Calculated properties

gaseous GaH2(NMe3), name: dihydrido(trimethylamine)gallium by binary-encounter-Bethe (BEB) theory on Hartree-Fock orbitals with an ωB97M-V threshold (remark: this method missed its lab check) → peak total electron-impact ionization cross section 14.3 Å²
gaseous W(O)Me, name: methyloxotungsten by binary-encounter-Bethe (BEB) theory on G0W0 levels//ωB97X-D3(BJ) (remark: not checked against measurements) → peak total electron-impact ionization cross section 10.7 Å², electron energy at the peak of the ionization cross section 72 eV